Computed values

Q: What does r²SCAN give for ScCa2TaO6 (Fm-3m)?
A: The conduction-band effective mass is 0.56 m_e.